DFT results

| compound | space group | case | theory | remark | result |
|---|---|---|---|---|---|
| Ta | P42/mnm | dissolved Cr | optB86b-vdW on r²SCAN geometries | the same calculation in r2SCAN missed its lab check | equilibrium Ea for interstitial diffusion, from the ground-state site 3.49 eV |
| Ta4N5 | I4/m | dissolved K, rich limits set by the pure elements or spontaneous vacancies, ignoring other compounds | optB86b-vdW on r²SCAN geometries | not checked against measurements | activation energy for interstitial diffusion at equilibrium under Ta-rich conditions, referenced to the most stable site 5.44 eV; activation energy for interstitial diffusion at equilibrium under N-rich conditions, referenced to the most stable site 6.60 eV |